First-principles data

aqueous species Ba(HO2)(H2O)8⁺, capped square antiprismatic, singlet, ligand bound by 1 OH, protonated at coordinated O; ligand, in any protonation state: peroxide
functional: B3LYP-D4/C-PCM with no outer waters
bond length from Ba to the ligand's OH: 2.907 Å
shortest Ba–OH2 bond length: 2.818 Å
longest Ba–water bond distance: 2.899 Å